{"formula": "PtNi5", "sg": "P4/mmm", "xc": "HSE06", "net magnetic moment μ [Bohr magnetons per atom]": 0.78}
{"formula": "Pt7Ag5", "sg": "C2/m", "case": "neutral missing Pt atom (VPt) (next to 6 Ag and 6 Pt), supercell size: 36 atoms, chemical potential limit: Ag-rich", "xc": "PET-MAD-S 1.6 (machine-learned potential)", "energy of formation [eV]": 1.64}
{"formula": "In5PAsSb3", "sg": "Imm2", "case": "(010) facet, film thickness 4.5 Å", "xc": "r²SCAN", "CBM depth below vacuum [eV]": 3.94}
{"formula": "Fe2Co5PtNi4", "sg": "P-1", "xc": "r²SCAN", "volume per atom [A^3/atom]": 11.3}
{"formula": "MoAl5", "sg": "C2/c", "case": "Re substituting for Mo, 1 in 6", "xc": "GGA-PBEsol", "DOS near E_F (about ±0.4 eV) [states/eV per atom]": 0.293}
{"formula": "LaAuGaAl2", "case": "(100)-oriented film, t_film ≈ 9 Å, surface ∥ parent {100}_tet, In replacing the outermost Al", "xc": "BEEF-vdW", "DOS near E_F (about ±0.2 eV) [states/eV per atom]": 0.609}
{"formula": "Zn2InSb2", "sg": "P-3m1", "case": "(11-20) facet, film thickness 8.6 Å", "xc": "HSE06", "remark": "doubtful: it includes the strain energy of another functional's geometry", "surface energy γ [J/m²]": 0.40}
{"formula": "Mn2B", "sg": "I4/mcm", "experiment": "a = 5.15, c = 4.21 Å (CuAl2 type (C16))", "xc": "r²SCAN", "a [Å]": 5.022, "c [Å]": 4.072}
{"formula": "Ti2Pt3Pd3", "sg": "P63/mmc", "case": "neutral Pt antisite on the Pd site (PtPd), 48 atoms per supercell, pure elements as reference", "xc": "PET-MAD-S 1.6 (machine-learned potential)", "energy of formation [eV]": -0.29}
{"formula": "TiCoAgAl", "sg": "P4mm", "case": "(110) facet, film thickness 16.1 Å", "xc": "HSE12s", "remark": "doubtful: it includes the strain energy of another functional's geometry", "surface energy γ [J/m²]": 1.43}
{"formula": "Ta6PdPt", "sg": "Pm-3", "xc": "r²SCAN", "remark": "doubtful: the average over energy may be far from the value at the Fermi level itself, and can even change the other way", "DOS near E_F (about ±0.4 eV) [states/eV per atom]": 0.931}
{"formula": "C3Sn3Si2", "sg": "Cm", "xc": "PET-MAD-S 1.6 (machine-learned potential)", "formation energy from the elements [eV per atom]": 0.59}
{"formula": "thortveitite-type Sc2Ge2O7", "case": "Pd atom occupying a Ge lattice site (PdGe), 1/6 substitution", "xc": "SG4", "remark": "doubtful: it includes the strain energy of another functional's geometry", "substitutional energy [eV]": 6.00}
{"formula": "Cd2ZnS2Te", "sg": "P3m1", "xc": "HISS", "theoretical maximum bandgap in the neighbourhood of the Fermi energy [eV]": 0.877, "theoretical energy separation between the highest filled and lowest empty states [eV]": 0.877}
{"formula": "antifluorite K2OsBr6", "case": "S atom occupying a Br lattice site (SBr), 16.7% S doping", "xc": "GGA-PBEsol", "remark": "doubtful: two programs disagree under PBEsol", "extinction coefficient κ (λ = 589 nm)": 1.078}
{"formula": "GdCoPb2Si", "sg": "Fmm2", "xc": "r²SCAN", "bulk modulus B [GPa]": 78}
{"formula": "Mg5In", "sg": "Cmmm", "xc": "LDA", "DOS near E_F (about ±0.4 eV) [states/eV per atom]": 0.413}
{"formula": "NdOBr", "sg": "P4/nmm", "xc": "LDA (VWN)", "net magnetic moment μ [Bohr magnetons per atom]": 1.00}
{"formula": "CdZnS2", "sg": "Pmc21", "case": "(010) facet, film thickness 20.6 Å", "xc": "GGA-PBEsol", "IP [eV]": 5.85}
{"formula": "WPt2Ni2", "sg": "C2/m", "case": "neutral Ni vacancy, 30-atom cell, from the pure elements", "xc": "PET-OMat-S (machine-learned potential)", "energy of formation [eV]": 1.51}
{"formula": "Sr4YSe5", "sg": "I4/m", "case": "neutral Sr interstitial, 30-atom cell, from the pure elements", "xc": "GGA-PBEsol", "energy of formation [eV]": 4.42}
{"formula": "CuFeSb", "sg": "P4/nmm", "case": "(100) facet, film thickness 7.7 Å", "xc": "PBEsol+DMFT", "max. long-lived d moment (PM state) [Bohr magnetons]": 2.383, "largest instantaneous d-shell moment m_inst [Bohr magnetons]": 2.617}
{"formula": "Ta4ReWMn2", "sg": "Pmm2", "xc": "TPSS", "remark": "doubtful: it includes the strain energy of another functional's geometry", "formation energy from the elements [eV per atom]": -0.24}
{"formula": "K2P2O5F2", "sg": "C2/c", "case": "Cs atom occupying a K lattice site (CsK), 1/8 substitution", "xc": "r2SCAN+D4", "remark": "doubtful: the cell isn't fully relaxed", "substitutional energy [eV]": 0.28}